At the r²SCAN on r²SCAN+rVV10 geometries level, intact adsorbed MoO2Cl2 on fluorinated (001) surface of monoclinic HfO2 with a bridging F coverage of 7.6 nm⁻² (surface coverage 0.95 nm⁻²) (remark: one of several forms of this termination; the surface is metastable, as it has a lower form; partly dissociated, with a bond stretched by over 18%) shows a change in vacuum level on adsorption (after minus before) of 0.28 eV.